Computed values

r²SCAN gives Mg diffusion by exchange with a vacancy in zirconium (space group #194) (substitutional on the Zr site, paired with V_Zr) a magnetic moment of Mg (at the transition state) of 0 μB, a relaxation volume (at the transition state) of -10.0 Å³ and a shortest Mg-Zr distance (at the transition state) of 2.88 Å.